First-principles data

[r²SCAN] Sc6RhPd5 (space group Cmmm): Re(ε) at 633 nm = -4.6, optical dielectric constant (imaginary part, 633 nm) = 6.5
[r²SCAN] V2Cr4Al3C3 (space group C2/c): stiffness coefficient c11 = 342 GPa, stiffness coefficient c12 = 64.3 GPa, stiffness coefficient c13 = 77.1 GPa, stiffness coefficient c22 = 339 GPa, stiffness coefficient c23 = 74.3 GPa, stiffness coefficient c33 = 299 GPa
[r²SCAN] CaLaMg2 (space group P4/mmm): ⟨q_Bader⟩(Ca) = 1.20 e, ⟨q_Bader⟩(La) = 0.64 e, ⟨q_Bader⟩(Mg) = -0.92 e
[r2SCAN+rVV10] PtIrSe4 (space group P2/m): imaginary dielectric function ε2 (interband only) at 3 eV = 14, imaginary dielectric function ε2 (interband only) at 5 eV = 5.9
[r2SCAN+rVV10] AgAu3S2 (space group R-3m): average QTAIM atomic volume of Ag = 19.5 Å³, average QTAIM atomic volume of Au = 25.8 Å³, average QTAIM atomic volume of S = 19.6 Å³
[r2SCAN+U+rVV10] MnSbF2 (space group R-3m): wavelength of the reflectance dip = 620 nm, dip reflectivity R_dip = 28 %
[r2SCAN+rVV10] NdBiI6 (space group C2): electron effective mass = 1.10 m₀
[r2SCAN + SOC] cubic InP (space group F-43m): depth of the split-off band below the valence-band maximum = 0.093 eV, spin splitting ΔEVB = 0.00 meV, CB spin splitting = 0.00 meV
[r²SCAN] V2FePd (space group P4/mmm): absorption cross section per particle volume (C_abs/V) for a small sphere immersed in water, 400 to 700 nm = 9.5 μm²/μm³, absorption cross section per particle volume (C_abs/V) for a small sphere immersed in water, 700 to 1350 nm = 3.0 μm²/μm³
[r2SCAN+rVV10] Ba3MgUS6 (space group R-3c): magnetic moment per atom = 0.18 μ_B/atom
[r2SCAN shifted to the HSE06 gap] Ba4Cu3SnO9 (space group Pm-3n): direct absorption coefficient at 589 nm = 0.00 per μm, limiting efficiency of a 0.5-micrometre-thick solar cell based on the direct absorption spectrum = 6.2 %
[r²SCAN] LiAgGa2Se4 (space group I-4): stiffness coefficient c16 = -0.9 GPa
[r2SCAN shifted to the HSE06 gap] Tl3Mg2SbS6 (space group C2/m): calculated absorption edge offset above Eg = 0.09 eV, optical absorption edge at 10 μm⁻¹ (direct transitions only) = 1.89 eV, direct absorption coefficient at 589 nm = 11 per μm, limiting efficiency of a 0.5-micrometre-thick solar cell based on the direct absorption spectrum = 14.7 %
[r²SCAN] YSc5 (space group P-62m): stiffness coefficient c11 = 99.2 GPa, stiffness coefficient c12 = 40.8 GPa, stiffness coefficient c13 = 21.0 GPa, stiffness coefficient c33 = 116 GPa, stiffness coefficient c44 = 32.8 GPa
[r2SCAN+rVV10 shifted to the HSE06 gap] RhPoBr (space group C2/m): calculated absorption edge offset above Eg = 0.24 eV, optical absorption edge at 10 μm⁻¹ (direct transitions only) = 1.87 eV, direct absorption coefficient at 589 nm = 27 per μm, limiting efficiency of a 0.5-micrometre-thick solar cell based on the direct absorption spectrum = 25.9 %
[r²SCAN] Ra2MgB6O12 (space group R-3): V/N = 11.9 Å³/atom